Computed values

Crystal, Space group, Case, Method, Remark, Result
(110) Hf2N3Sc2 surface, "C2/m, No. 12", 9.1 Å thin film, r2SCAN+SOC, -, vacuum work function 3.58 eV
(100) ordered Cd0.6Zn0.4Se0.4Te0.6 surface, "Imm2, No. 44", 8.7 Å thin film, r²SCAN, -, ionization potential 5.50 eV
CSiTaV, "P-3m1, No. 164", "neutral tantalum vacancy defect, 32-atom supercell, elemental reference states", SevenNet-l3i5 (machine-learned potential), -, formation enthalpy 3.01 eV
CaNi4Ge6, I-42m, "(001) surface, 8.7 Å film", r²SCAN, -, γ_surf 0.68 J/m2
(001) AlGaTi surface, "I4_1/amd, No. 141", 18.0 Å thin film, LDA, -, vacuum work function 4.38 eV
Mn4Ni5Pt4, "I4/m, No. 87", -, PET-OMat-S (machine-learned potential), not the ground state, isotropic shear modulus μ (Hill approximation) 70.68 GPa; aggregate Young's modulus Y (VRH) 184.4 GPa; C11 222.3 GPa; C12 118.9 GPa; C13 129.7 GPa; C33 212.0 GPa
Ag2Au7, "P-31m, No. 162", "neutral argon interstitial, 27-atom host supercell", r²SCAN, doubtful, density of states within about 0.4 eV of the Fermi energy 0.276 states/eV per atom
epsilon-FeSi-type nickel monosilicide, -, "substitutional palladium impurity at the silicon site, on 1 of 16 sublattice sites", PBEsol, -, substitution energy -1.39 eV
D024 TiPt3, P63/mmc, -, SCAN+rVV10, "doubtful: the average over energy may be far from the value at the Fermi level itself, and can even change the other way", density of states within about 0.4 eV of the Fermi energy 0.510 states/eV per atom
(001) CuNaTe3Zr surface, "Pnma, No. 62", 5.4 Å thin film, r²SCAN, -, ionization potential 4.81 eV
(010) InPRb surface, "C2/m, No. 12", 10.4 Å thin film, optB88-vdW, doubtful: it includes the strain energy of another functional's geometry, γ_surf 0.59 J/m2
Nb6Si3S3TeSe2, P31m, -, rev-vdW-DF2, -, formation energy per atom -0.63 eV per atom
Co3Ge4NbNiW3, "Pm, No. 6", -, SevenNet-0 (machine-learned potential), -, formation energy per atom -0.20 eV per atom
BaFMnP, "P4/nmm, No. 129", -, LDA+U, -, density of states within about 0.2 eV of the Fermi energy 0.150 states/eV per atom; near-E_F spin polarization -34.88 %; largest atomic spin magnetic moment 4.414 μ_B
ScSe2Y, "P-3m1, No. 164", "neutral scandium on the yttrium site, 36-atom supercell, elemental reference states", HSE06, doubtful: it includes the strain energy of another functional's geometry, formation enthalpy 0.49 eV
(110) As2CrMo surface, "Pmc2_1, No. 26", 8.7 Å thin film, PBEsol, doubtful, magnetization M 0.09 Bohr magnetons per atom